Calculated properties

## NiIr2 [I4/mmm], (110) slab, 9.5 Å film
r2SCAN results
vacuum work function: 5.4 eV

## Al3B2As5 [Imm2], (100) slab, 5.6 Å film
GAM results
vacuum work function: 5.0 eV

## Sc5GeSe5 [C2/m], (100) surface, 5.7 Å film
HSE03 results
vacuum work function: 3.9 eV

## Sn6Au3Pd [P21/c], (001) slab, 19.2 Å film
HSE06 results
remark: doubtful: the cells may differ in a second way, such as a distortion that only some of them made, so their differences needn't come from the stated change
vacuum work function: 4.1 eV

## Pd3W, (100) thin film, about 9 Å thick ({0001} on the underlying hexagonal axes)
r2SCAN results
vacuum work function: 5.1 eV

## NbHfVC3 [P3m1], (11-20) slab, 9.4 Å film
r2SCAN+rVV10+SOC results
vacuum work function: 3.7 eV

## Ru4Rh3Ni [P-6m2], (11-20) surface, 4.0 Å film
HSE06 results
vacuum work function: 4.4 eV

## CuPdPtHf [I-4m2], (100) slab, 9.9 Å film
r2SCAN results
vacuum work function: 4.4 eV

## Pt2V3Nb3 [R32], (10-10) slab, 4.0 Å film
HSE06 results
vacuum work function: 3.8 eV

## YbPt3 [Pm-3m], (111) surface, 9.3 Å film
SOGGA results
vacuum work function: 4.2 eV

## Hf2VC3 [I4/mmm], (110) surface, 6.7 Å film
HSE12s+SOC results
vacuum work function: 3.6 eV

## Ni2PtSi3 [R3m], (11-20) slab, 3.7 Å film
HSE06 results
remark: doubtful: the cells may differ in a second way, such as a distortion that only some of them made, so their differences needn't come from the stated change
vacuum work function: 4.9 eV

## IrY3 [Pnma], (100) slab, 7.2 Å film
HSE06 results
vacuum work function: 2.9 eV

## Al3RhNb2 [P63/mmc], (10-10) slab, 9.0 Å film
r2SCAN+SOC results
vacuum work function: 3.9 eV

## Sn2Ni [Pnma], (010) slab, 4.0 Å film
LDA results
vacuum work function: 4.7 eV

## In5P2Sb3, (010) thin film, about 9 Å thick (on the ordered crystal's own axes)
HSE06 results
vacuum work function: 4.5 eV